Computed values

YRhPO (space group P4/nmm, no. 129), (100) facet, 11.7 Å slab by MACE-MPA-0 (machine-learned potential) → surface energy σ 1.03 J/m²
PtAuAg₂ (space group Pmm2, no. 25), (110) facet, 4.6 Å slab by DFT-HSE06 → DOS near EF (about ±0.2 eV) 0.267 states/eV per atom
Ag₁₂In₃Sn (space group Fmmm, no. 69) by DFT-r2SCAN → DOS near EF (about ±0.4 eV) 0.297 states/eV per atom
HfTi2Al4 (space group I4/mmm), (101) surface, 4.1 Å film by HISS → vacuum work function 4.38 eV
silver aluminum telluride (space group I4̄2d, no. 122), Ru-on-Ag substitution, site fraction 1/8 by r2SCAN+rVV10 → energy of substitution 2.20 eV
YIrGa (space group Pnma, no. 62), (001) facet, 7.7 Å slab by DFT-PBEsol → surface energy σ 1.65 J/m²
iron chromium sulfide (space group C2/m, no. 12) by DFT (LDA) → DOS near EF (about ±0.2 eV) 0.681 states/eV per atom
BaNiGe (space group Cmce, no. 64), (001) facet, 7.7 Å slab by DFT-r2SCAN → average nearest-neighbor distance 2.581 Å, slab thickness between the outermost nuclei 6.572 Å, shortest interatomic distance d_min 2.201 Å